| compound | system | method | remark | ionisation constant pKa at 25 °C |
|---|---|---|---|---|
| the aqueous equilibrium [Cd(C6H5O7)(H2O)5]⁻ ⇌ [Cd(C6H5O7)(OH)(H2O)]²⁻ + 3 H2O + H⁺ | ligand, in any protonation state: citrate | LC-ωPBE-D3(BJ)/SMD//B3LYP-D4 with no outer waters and a literature proton hydration energy | the same calculation in ωB97M-V/SMD missed its lab check; the method's mean absolute error on like measurements is 4.1 log units | 9.2 |
| reaction [Fe(C₄H₅O₆)(H₂O)₄]⁺ ⇌ [Fe(C₄H₄O₆)(H₂O)₃] + H₂O + H⁺ in aqueous solution | ligand, in any protonation state: L-tartrate | r2SCAN-D4/SMD//B3LYP-D4 with no outer waters and a literature proton hydration energy | the same calculation in ωB97M-V/SMD missed its lab check; the method's mean absolute error on like measurements is 4.0 log units | 0.2 |
| the aqueous equilibrium [Sr(C4H4O6)(H2O)6] ⇌ [Sr(C4H4O6)(OH)(H2O)5]⁻ + H⁺ | ligand, in any protonation state: L-tartrate | LC-ωPBE-D3(BJ)/SMD//B3LYP-D4 with no outer waters and a literature proton hydration energy | the same calculation in ωB97M-V/SMD missed its lab check; the method's mean absolute error on like measurements is 4.1 log units | 19.1 |
| the aqueous equilibrium [Pt(C2H4NO2)(H2O)2]⁺ ⇌ [Pt(C2H4NO2)(OH)(H2O)] + H⁺ | ligand, in any protonation state: glycinate | LC-ωPBE-D3(BJ)/SMD//B3LYP-D4 with no outer waters and a literature proton hydration energy | the same calculation in ωB97M-V/SMD missed its lab check; the method's mean absolute error on like measurements is 4.1 log units | 5.0 |
| equilibrium between [Mn(C₂H₃O₂)(H₂O)₄]⁺ + H₂O and [Mn(C₂H₃O₂)(OH)(H₂O)₄] + H⁺ in water | ligand, in any protonation state: acetate | PBE0-D3(BJ)/SMD//B3LYP-D4 with 12 explicit outer waters | the same calculation in ωB97M-V/SMD missed its lab check; the method's mean absolute error on like measurements is 2.2 log units; a structure keeps a stray imaginary mode | 7.9 |
| acid dissociation [Sb(HO₂)(OH)₅]⁻ ⇌ [Sb(O₂)(OH)₅]²⁻ + H⁺ in aqueous solution | ligand, in any protonation state: peroxide | PBE0-D3(BJ)/SMD//B3LYP-D4 with no outer waters and a literature proton hydration energy | the same calculation in ωB97M-V/SMD missed its lab check; the method's mean absolute error on like measurements is 4.1 log units | 20.1 |